{"formula": "CoGaSn", "sg": "F-43m", "xc": "r²SCAN", "bulk modulus [GPa]": 120}
{"formula": "HfTaAl2", "sg": "Cmmm", "xc": "GGA-PBEsol", "bulk modulus [GPa]": 141}
{"formula": "NaCdAs", "sg": "P-6m2", "xc": "DFT-LDA", "bulk modulus [GPa]": 36}
{"formula": "Ta2IrCo3", "sg": "R-3m", "xc": "GGA-PBEsol", "bulk modulus [GPa]": 278}
{"formula": "TaCuCo4", "sg": "F-43m", "xc": "EAM (force field)", "bulk modulus [GPa]": 169}
{"formula": "CdHg2Zn2S5", "sg": "Imm2", "xc": "GGA-PBEsol", "bulk modulus [GPa]": 67}
{"formula": "VRh2Cu", "sg": "Ama2", "xc": "GGA-PBEsol", "bulk modulus [GPa]": 250}
{"formula": "SrPt2GaAl", "sg": "I-4m2", "xc": "HSE", "bulk modulus [GPa]": 94}
{"formula": "MgSb2O6", "sg": "C2/m", "xc": "GGA-PBEsol", "bulk modulus [GPa]": 103}
{"formula": "Zn2InSb2", "sg": "P-3m1", "xc": "GGA-PBEsol", "bulk modulus [GPa]": 49}
{"formula": "TaNb3As4", "sg": "C2", "xc": "PET-OMAD-S (machine-learned potential)", "bulk modulus [GPa]": 161}
{"formula": "Co2AlSi", "sg": "Fm-3m", "xc": "HISS", "bulk modulus [GPa]": 212}
{"formula": "Ru4Ni3PdP4", "sg": "P-43m", "xc": "SevenNet-0 (machine-learned potential)", "bulk modulus [GPa]": 209}
{"formula": "CaGeAs2O8", "sg": "C2/m", "xc": "GGA-PBEsol", "bulk modulus [GPa]": 71}
{"formula": "Al8P7As", "sg": "R3m", "xc": "GGA-PBEsol", "bulk modulus [GPa]": 85}
{"formula": "HfCo3B", "sg": "Pm-3m", "xc": "HISS", "bulk modulus [GPa]": 263}
{"formula": "Sc5In3N8", "sg": "R-3m", "xc": "GGA-PBEsol", "bulk modulus [GPa]": 201}
{"formula": "La3Cd2Sn2", "sg": "Immm", "xc": "GGA-PBEsol", "bulk modulus [GPa]": 54}
{"formula": "CdZn5S5Se", "sg": "P3m1", "xc": "GGA-PBEsol", "bulk modulus [GPa]": 72}
{"formula": "MgSc2O", "sg": "R3m", "xc": "MACE-MPA-0 (machine-learned potential)", "bulk modulus [GPa]": 81}
{"formula": "Ga3Al5", "sg": "Cmmm", "xc": "HSE", "remark": "doubtful: it relaxed to a cell whose proportions differ from the given one's by over 8%", "bulk modulus [GPa]": 68}
{"formula": "SrCaLa4C2Sn2", "sg": "I4/mmm", "xc": "GGA-PBEsol", "bulk modulus [GPa]": 59}
{"formula": "Cd2HgZnS4", "sg": "Amm2", "xc": "PET-OMAD-S (machine-learned potential)", "bulk modulus [GPa]": 62}
{"formula": "BaPbMo2O6", "sg": "Fm-3m", "xc": "PET-OMat-S (machine-learned potential)", "bulk modulus [GPa]": 153}
{"formula": "HfNbV2C4", "sg": "Cmmm", "xc": "PET-MAD-S 1.6 (machine-learned potential)", "bulk modulus [GPa]": 255}
{"formula": "TaNb3CN3", "sg": "P3m1", "xc": "GGA-PBEsol", "bulk modulus [GPa]": 238}
{"formula": "NbWSbP", "sg": "Imm2", "xc": "PET-OMat-S (machine-learned potential)", "bulk modulus [GPa]": 160}
{"formula": "HfTa2Nb3N6", "sg": "P-6m2", "xc": "PET-OMat-S (machine-learned potential)", "bulk modulus [GPa]": 324}
{"formula": "LaRh2PtB", "sg": "P4/mmm", "xc": "rev-vdW-DF2", "bulk modulus [GPa]": 177}
{"formula": "In2Ga3AsSb4", "sg": "R3m", "xc": "GGA-PBEsol", "bulk modulus [GPa]": 50}
{"formula": "BiIn2SbTe6", "sg": "Cm", "xc": "rVV10", "bulk modulus [GPa]": 33}
{"formula": "Li2HgSiSe2Te2", "sg": "Fmm2", "xc": "GGA-PBEsol", "bulk modulus [GPa]": 32}